{"formula": "second transition state for In–N bond cleavage in In(OH)2(H2O)-NH2 (InN cluster model) by H3PO4 in aqueous solution", "case": "3 further explicit waters, etchant at 1 mol/L, a path on which the metal first binds the new group; at this point: In-O forms", "xc": "B3LYP-D4/C-PCM", "internuclear distance of the scissile In–N bond to the leaving group [angstrom]": 2.203, "imaginary-mode frequency νi (magnitude) [1/cm]": 67, "In···O distance for the bond being formed [angstrom]": 2.812, "entering group–reaction centre–leaving group angle [deg]": 77}